Calculations on ferroelectric LiNbO3 with GGA-PBE (remark: doubtful: it includes the strain energy of another functional's geometry) yield a relative energy E_rel (reference: R-3c structure) of -32.31 meV/atom.
Calculations on LuAlO3 (P63/mmc) with GGA-PBE yield a relative energy E_rel (reference: R-3c structure) of -23.10 meV/atom.
With MACE-MPA-0 (machine-learned potential), we obtain for B-type Sc2O3 (C2/m) a relative energy E_rel (reference: R-3c structure) of 35.15 meV/atom.
Calculations on CuNbO3 (Cc) with GGA-PBEsol yield a relative energy E_rel (reference: R-3c structure) of -8.54 meV/atom.
With PBEsol+D3, we obtain for LaAlO3 (I4/mcm) (remark: doubtful: it includes the strain energy of another functional's geometry) a relative energy E_rel (reference: R-3c structure) of -0.50 meV/atom.
With GGA-PBEsol, we obtain for YScO3 (Pm-3m) a relative energy E_rel (reference: R-3c structure) of 389.7 meV/atom.
With PET-OMAD-S (machine-learned potential), we obtain for LaGaSe3 (R3c) (remark: doubtful: it relaxed to a cell whose proportions differ from the given one's by over 8%) a relative energy E_rel (reference: R-3c structure) of -32.63 meV/atom.
Calculations on LaGaO3 (Imma) with r²SCAN (remark: doubtful: it includes the strain energy of another functional's geometry) yield a relative energy E_rel (reference: R-3c structure) of 0.18 meV/atom.